Calculated properties

compound	symmetry	system	method	remark	result
LaAlPb	I4<sub>1</sub>md	in the LaAlGe lattice	HSEsol	-	calculated E<sub>g</sub> 0.00 eV
Hf4Nb4ZnIn	Cmmm	-	AM05	-	average DOS within approximately ±0.4 eV of the Fermi level 0.910 states/eV per atom
Cu2GaAlO4	Pnnm	-	DFT-r2SCAN	-	a 5.043 Å; lattice constant b 11.36 Å; c-axis length 2.903 Å; mass per unit volume 5.746 g/cm3; mean NN distance 1.876 Å
ZrSnGe<sub>2</sub>O<sub>8</sub>	Imm2	-	DFT-HSE06	-	calculated E<sub>g</sub> 3.47 eV
ZrVW	P4/nmm	-	vdW-DF2	-	average volume per atom 18.4 Å3/atom
Cs<sub>2</sub>KTl<sub>3</sub>I<sub>6</sub>	Cm	-	DFT-PBEsol	-	formation energy per atom -1.19 eV per atom
PdAgO2	P2/m	-	DFT-HSE06	-	formation energy per atom -0.31 eV per atom
ZnHgS2	I-42d	-	Stillinger-Weber (force field)	-	K<sub>0</sub> 75 GPa
Mn<sub>4</sub>Zn<sub>3</sub>GaPb<sub>4</sub>	Amm2	-	AM05	not the ground state; doubtful: it includes the strain energy of another functional's geometry	formation energy per atom 0.25 eV per atom
SnPtS2TeSe	C2/m	+2.4% uniaxial strain along [010]	r²SCAN+D3(BJ)	without LO-TO splitting	highest-frequency Γ mode without LO–TO splitting 312 cm-1
Cu2CdGeS4	I-42m	-	PET-OMAD-S (machine-learned potential)	-	K<sub>0</sub> 77 GPa
B6Ge	R-3m	-	DFT-PBEsol	-	K<sub>0</sub> 163 GPa